Computed values

Sc3TiN4 (scandium titanium nitride) in Pm-3m, No. 221 by PBEsol -> incompressibility 234 GPa
intermetallic Ni4Al3Sn in Im-3m, No. 229 by r2SCAN -> incompressibility 171 GPa
Ca4GaSb (calcium gallium antimonide) in R-3m, No. 166 by PET-MAD-S 1.6 (machine-learned potential) -> incompressibility 32 GPa
rock-salt tantalum monocarbide by AM05 -> incompressibility 350 GPa [lab value: bulk modulus = 330 GPa]